* SnC2O4 (C2/c): r2SCAN+rVV10 shifted to the HSE06 gap onset of direct absorption at 10 per μm 5.56 eV
* KBiP2S6 (P21): r2SCAN + SOC undoped Seebeck coefficient (second, 900 K) -123 μV/K
* PtIrCrV (Pmmm): r2SCAN + SOC orbital moments (spins along c, Pt) 0.018 μB
* AuPt2Y2 (P4/mbm): r2SCAN quadrupole coupling size (Au) 367 MHz, highest NQR line (Au) 183 MHz
* Cr2LaSi2C (P4/mmm): r2SCAN Curie Weiss temperature 336 K
* In2Au4La (I4/mmm): r2SCAN field gradient Vzz (La) -0.28 ×10²¹ V/m², quadrupole coupling size (La) 1.41 MHz, highest NQR line (La) 0.301 MHz, field gradient Vzz (Au) 2.20 ×10²¹ V/m², field gradient's asymmetry (Au) 0.14
* (20-1)-oriented BiO2 surface (C2/c), outermost layer half a layer of Bi, subsurface 2 O: r2SCAN filled surface states above valence top 0.35 eV, empty surface states below conduction bottom 0.69 eV, tensile surface stress averaged over directions -0.9 N/m
* IrSnRhO6 (P42nm), recoil-free γ-ray resonance absorption by iridium-193: r2SCAN quadrupole splitting (Ir) -2.76 mm/s, field gradient Vzz (Ir) -16.0 ×10²¹ V/m², field gradient's asymmetry (Ir) 0.87
* Ti2VNi (P4/mmm): r2SCAN + SOC orbital moments (spins along c, Ni) 0.007 μB, orbital moments (spins along a, Ni) 0.010 μB
* antimony(0001) deposited on calcium fluoride (110): r2SCAN+rVV10 spacing 3.02 Å
* Mg0.875V0.125S (Fm-3m), substitutionally disordered alloy: r2SCAN net spin moment 0.00 μB/atom
* Ba5Se4S (Immm), native selenium interstitial (Se_{i}), at the defect's most favorable μ limit: r2SCAN+rVV10 with HSE06 band edges formation energy with Fermi level in mid gap 0.95 eV
* Au4TiHf (P4/mmm): r2SCAN + SOC orbital moments (spins along c, Hf) 0.002 μB, orbital moments (spins along c, Ti) 0.062 μB, orbital moments (spins along a, Ti) 0.010 μB
* OsLa6Cl11 (C2/m): r2SCAN+rVV10 hole mass (at 3° from c) 2.0 m_e, hole mass (at 3° from the normal to the bc plane) 26 m_e
* Ba3NiO4 (R-3): r2SCAN+U electron mass (in the ab plane) 14 m_e
* Ru2RaO6 (P-31m): r2SCAN + SOC orbital moments (spins along c, Ru) -0.011 μB, orbital moments (spins along b, Ru) -0.016 μB